A neutral missing N atom (site 3 of 4) in trigonal Al3N2As in P3m1, No. 156 (36-atom cell, μ_i = μ_i(pure element)) was studied in mBEEF (remark: doubtful: it includes the strain energy of another functional's geometry), where its formation enthalpy equals 5.39 eV. Within GGA-PBEsol, a neutral missing Se atom (site 6 of 7) in monoclinic HgCd7Se7Te in Cm, No. 8 (32-atom cell, μ_i = μ_i(pure element)) is found to have a formation enthalpy of 1.87 eV. Within AM05, a neutral Hf-on-Zr antisite in monoclinic TiZr2HfO8 in C2/m, No. 12 (36-atom cell, μ_i = μ_i(pure element)) (remark: doubtful: it includes the strain energy of another functional's geometry) is found to have a formation enthalpy of -0.34 eV. Within GGA-PBEsol, a neutral P vacancy in AsP3 in R3 (36-atom cell, As-rich) is found to have a formation enthalpy of 1.55 eV. A neutral F vacancy (site 2 of 3) in PdF5 in C2/c (36-atom cell, Pd-rich) was studied in rev-vdW-DF2 (remark: doubtful: it includes the strain energy of another functional's geometry), where its formation enthalpy equals 0.18 eV. Within DFT-LDA, the neutral O interstitial in rhombohedral In6PAs5 in R3, No. 146 (24-atom cell, μ_i = μ_i(pure element)) (remark: doubtful: it includes the strain energy of another functional's geometry) is found to have a formation enthalpy of -2.01 eV. A neutral Sb-on-Te antisite (site 5 of 9) in triclinic InSb5Te9 in P1, No. 1 (30-atom cell, μ_i = μ_i(pure element)) was studied in HSE06+D3(BJ) (remark: doubtful: it includes the strain energy of another functional's geometry), where its formation enthalpy equals 1.11 eV. Within GGA-PBEsol, a neutral missing Zn atom (4-fold site) in tetragonal GaZn3Au4Ba2 in P-4m2, No. 115 (30-atom cell, μ_i = μ_i(pure element)) is found to have a formation enthalpy of 0.74 eV. Within GGA-PBEsol, a neutral La vacancy (8-fold site) in La3InSn3 in P-1 (28-atom cell, from the pure elements) is found to have a formation enthalpy of 2.82 eV. A neutral Rh-on-Ge antisite (4-fold site) in La2Rh4ZnGe3 in P-4m2 (30-atom cell, from the pure elements) was studied in PET-OMAD-S (machine-learned potential), where its formation enthalpy equals 1.14 eV. A neutral missing Sb atom in tetragonal Ag2ScSb in P4/mmm, No. 123 (32-atom cell, μ_i = μ_i(pure element)) was studied in r2SCAN meta-GGA, where its formation enthalpy equals 2.49 eV. A neutral missing Cs atom in monoclinic SnCsSb in C2/m, No. 12 (36-atom cell, μ_i = μ_i(pure element)) was studied in r²SCAN+SOC (remark: doubtful: it includes the strain energy of another functional's geometry), where its formation enthalpy equals 1.69 eV. Within optB86b-vdW, a neutral missing Mg atom (next to 2 Bi and 10 Mg) in tetragonal BiMg8 in I4/mmm, No. 139 (Mg-rich case, periodic cell with 72 atoms) (remark: doubtful: it includes the strain energy of another functional's geometry) is found to have a formation enthalpy of 0.58 eV. Within HSE06 hybrid DFT, a neutral missing Pd atom (site 2 of 5) in tetragonal AgPd14Sc in P4/mmm, No. 123 (32-atom cell, μ_i = μ_i(pure element)) (remark: doubtful: it includes the strain energy of another functional's geometry) is found to have a formation enthalpy of 1.10 eV. Within HSE06 hybrid DFT, a neutral missing P atom (site 1 of 2) in orthorhombic AlGa5P2As4 in Pmm2, No. 25 (24-atom cell, μ_i = μ_i(pure element)) (remark: doubtful: it includes the strain energy of another functional's geometry) is found to have a formation enthalpy of 3.33 eV. Within GGA-PBEsol, a neutral missing Hf atom in trigonal SnTiHfS6 in P3m1, No. 156 (36-atom cell, μ_i = μ_i(pure element)) (remark: doubtful: it includes the strain energy of another functional's geometry) is found to have a formation enthalpy of 9.17 eV. A neutral missing As atom in hexagonal PbRbAs in P63mc, No. 186 (24-atom cell, μ_i = μ_i(pure element)) was studied in r2SCAN meta-GGA (remark: doubtful: the cell, or its vacuum, may be too small for this result), where its formation enthalpy equals 1.65 eV. A neutral missing Al atom in tetragonal AlNiTi2 in I4/mmm, No. 139 (32-atom cell, μ_i = μ_i(pure element)) was studied in r2SCAN meta-GGA, where its formation enthalpy equals 3.54 eV. Within GGA-PBEsol, a neutral In vacancy (site 2 of 3) in Sc3In3Ga2N8 in Cm (48-atom cell, from the pure elements) (remark: doubtful) is found to have a formation enthalpy of 4.44 eV. Within DFT-LDA, a neutral Ga self-interstitial in trigonal GaCo2Ge2 in P-3m1, No. 164 (30-atom cell, μ_i = μ_i(pure element)) (remark: doubtful: it includes the strain energy of another functional's geometry) is found to have a formation enthalpy of 2.06 eV. A neutral missing Mg atom in tetragonal SnSc2Mg in P4/mmm, No. 123 (32-atom cell, μ_i = μ_i(pure element)) was studied in HSE06 hybrid DFT (remark: doubtful: it includes the strain energy of another functional's geometry), where its formation enthalpy equals 1.01 eV. A neutral missing La atom (14-fold site) in hexagonal Zn2CoLa6 in P-62m, No. 189 (27-atom cell, μ_i = μ_i(pure element)) was studied in BEEF-vdW (remark: doubtful: it includes the strain energy of another functional's geometry), where its formation enthalpy equals 1.71 eV. Within GGA-PBEsol, a neutral Si-on-Zr antisite in ZrRu2Si2 in I4/mmm (25-atom cell, from the pure elements) is found to have a formation enthalpy of 3.62 eV. Within HSE06 hybrid DFT, a neutral Mg-on-Ca antisite in Rb2CaMgSb2 in P-4m2 (24-atom cell, from the pure elements) (remark: doubtful: it includes the strain energy of another functional's geometry) is found to have a formation enthalpy of 0.75 eV. Within GGA-PBEsol, a neutral Hf-on-As antisite (site 2 of 2) in monoclinic HfSc2Ca3As6 in C2/m, No. 12 (36-atom cell, μ_i = μ_i(pure element)) is found to have a formation enthalpy of 2.70 eV. Within r2SCAN meta-GGA, a neutral Mo-on-W antisite in tetragonal MoWGeSi3 in P4mm, No. 99 (24-atom cell, μ_i = μ_i(pure element)) is found to have a formation enthalpy of -0.50 eV. A neutral Te vacancy (next to 2 Mo and 1 W) in W2TiMoTe8 in Pmm2 (24-atom cell, from the pure elements) was studied in PET-MAD-S 1.6 (machine-learned potential) (remark: doubtful: it includes the strain energy of another functional's geometry), where its formation enthalpy equals 2.88 eV. Within PET-OMAD-S (machine-learned potential), a neutral W-on-Ti antisite (14-fold site) in orthorhombic WTi3 in Cmcm, No. 63 (W-rich case, periodic cell with 32 atoms) is found to have a formation enthalpy of 0.20 eV. Within DFT-LDA, a neutral Sn vacancy (site 4 of 4) in SiSn in P3m1 (32-atom cell, Sn-rich) (remark: doubtful) is found to have a formation enthalpy of 3.16 eV. A neutral missing Pt atom (site 2 of 2) in trigonal Pt2Ti2SSe7 in P3m1, No. 156 (36-atom cell, μ_i = μ_i(pure element)) was studied in optB88-vdW (remark: doubtful: it includes the strain energy of another functional's geometry), where its formation enthalpy equals 2.98 eV. Within SOGGA, a neutral missing As atom (site 2 of 2) in monoclinic Y6As3TeS2 in C2/m, No. 12 (36-atom cell, μ_i = μ_i(pure element)) (remark: doubtful: it includes the strain energy of another functional's geometry) is found to have a formation enthalpy of 3.74 eV. Within PET-OMat-S (machine-learned potential), a neutral In-on-P antisite (next to 1 Ga and 3 In) in triclinic Ga2In2P3Sb in P1, No. 1 (32-atom cell, μ_i = μ_i(pure element)) is found to have a formation enthalpy of 2.07 eV.